{"formula": "FeAl2Si2", "sg": "#12", "xc": "r2SCAN+DMFT at 600 K with a fixed double counting, paramagnetic, from the conductivity under 0.5 eV", "plasma energy ħω_p from σ1(ω) below 0.5 eV in dynamical mean-field theory [eV]": 4.11}